LaNiO<sub>2</sub> (No. 123)
functional: r²SCAN
rigidity modulus: 73 GPa
Young modulus: 190 GPa

Zr<sub>4</sub>NbC<sub>4</sub> (No. 87)
functional: r²SCAN
rigidity modulus: 129 GPa
Young modulus: 317 GPa

Mg<sub>4</sub>Ti<sub>5</sub>OsO<sub>16</sub> (No. 1)
functional: r²SCAN
rigidity modulus: 64 GPa
Young modulus: 167 GPa

CaNb2O6 (Pbcn)
functional: r2SCAN+rVV10
rigidity modulus: 59 GPa
Young modulus: 150 GPa

ordered ZnSe<sub>0.875</sub>S<sub>0.125</sub> (No. 216)
functional: r²SCAN
rigidity modulus: 31 GPa
Young modulus: 80 GPa

Ba<sub>3</sub>ZnO<sub>4</sub> (No. 62)
functional: r2SCAN+rVV10
rigidity modulus: 21 GPa
Young modulus: 57 GPa

ScNi (No. 221)
functional: GGA-PBEsol
rigidity modulus: 50 GPa
Young modulus: 131 GPa

ScTi2VC3N (Amm2)
functional: r²SCAN
rigidity modulus: 194 GPa
Young modulus: 464 GPa

spinel Y<sub>2</sub>MgTe<sub>4</sub>
functional: r2SCAN+rVV10
rigidity modulus: 15 GPa
Young modulus: 39 GPa

PtGeBi (P2/m)
functional: r²SCAN
rigidity modulus: 27 GPa
Young modulus: 75 GPa

hexagonal tungsten disilicide (No. 180)
functional: r²SCAN
rigidity modulus: 166 GPa
Young modulus: 404 GPa
measured: WSi2 (I4/mmm): shear modulus = 204 GPa, Young's modulus = 467.9 GPa

hcp Gd (P63/mmc)
functional: r²SCAN
rigidity modulus: 26 GPa
Young modulus: 63 GPa
measured: shear modulus = 22.4 GPa, Young's modulus = 54.8 GPa (α (hcp), 300 K)